Simulation summary

| Crystal | Space group | Theory | Remark | Result |
|---|---|---|---|---|
| SnSi5 | P3m1, No. 156 | PET-OMat-S (machine-learned potential) | without LO-TO splitting | ω_max(Γ) 477 cm-1 |
| RbZn2AsS | I-4m2 | PBE | doubtful: the cell is unstable against strain in DFT | elastic stiffness constant C11 65.45 GPa; elastic stiffness constant C12 25.52 GPa; elastic stiffness constant C13 13.76 GPa; elastic stiffness constant C33 88.82 GPa; elastic stiffness constant C44 -1.08 GPa |